DFT results

When hexagonal Ni<sub>3</sub>Y<sub>2</sub>Ge [P6<sub>3</sub>/mmc] is calculated with r2SCAN, the formation energy is -0.5 eV/atom. When trigonal CsRhS<sub>2</sub>O<sub>8</sub> [P-3] is calculated with r2SCAN, the formation energy is -1.5 eV/atom. When hexagonal Pd<sub>3</sub>V [P6<sub>3</sub>/mmc] is calculated with r2SCAN, the width of hyperbolic range is 0.00 eV and the mean interband ε2 from 800 to 2500 nm is 52. We ran r2SCAN on monoclinic Pt<sub>3</sub>NiSi<sub>4</sub> [P2<sub>1</sub>/m] and found that its elastic constant (C11) is 296 GPa, its elastic constant (C12) is 146 GPa, its elastic constant (C13) is 129 GPa, its elastic constant (C22) is 264 GPa, its elastic constant (C23) is 151 GPa and its elastic constant (C33) is 293 GPa.